Computed values

Within r²SCAN, orthorhombic SnNb$_{2}$Zr (Cmcm) is found to have a shear modulus of 36.0 GPa, a Young's modulus of 99.3 GPa, a Poisson ratio of 0.38, a density of 7.99 g/cm³, a hydrostatic bulk modulus of 138 GPa and a universal anisotropy index of 7.4.

Within r²SCAN, Ba2H3Cl (P-3m1) is found to have a mean Bader basin volume (Ba) of 26.6 Å³, a mean Bader basin volume (H) of 12.2 Å³ and a mean Bader basin volume (Cl) of 33.7 Å³.

cubic AlNiHfLi (F$\bar{4}$3m) was studied in HSE, where its computed band gap equals 1.04 eV.

Within r2SCAN+rVV10, rhombohedral Pt$_{3}$MnSe$_{8}$ (R$\bar{3}$m) is found to have a distance to the next valence band of its spin of 0.18 eV.